Calculated properties

formula  space group  system  method  remark  result
AlCdLiTe3  Cm  -  MVS  doubtful  hole effective mass (harmonic mean over directions) 0.855 m₀
ZnAlNO  Pmc21  -  HSE  doubtful  hole effective mass (harmonic mean over directions) 0.944 m₀
C4H11NO2Se  Pmn21  -  r2SCAN+D3(BJ)  -  hole effective mass (harmonic mean over directions) 1.379 m₀
Pb5CdSeTe5  P3m1  -2.4% biaxial strain in the (0001) plane, other dimensions held  r²SCAN  -  hole effective mass (harmonic mean over directions) 0.170 m₀; average in-plane normal stress (+ tensile, − compressive) -2.664 GPa
BaHOBr  P63mc  -  MGGAC  doubtful  hole effective mass (harmonic mean over directions) 3.971 m₀
InAl3P2SbAs  Cm  -1% biaxial strain in the (100) plane  GGA-PBEsol  -  hole effective mass (harmonic mean over directions) 0.231 m₀; E_strain 2.427 meV atom⁻¹; average in-plane normal stress (+ tensile, − compressive) -1.528 GPa
InKFr2Cl6  Fm-3m  -  SCAN  doubtful  hole effective mass (harmonic mean over directions) 2.288 m₀
Y2SeH4  R-3m  -  vdW-DF-C09  -  hole effective mass (harmonic mean over directions) 0.090 m₀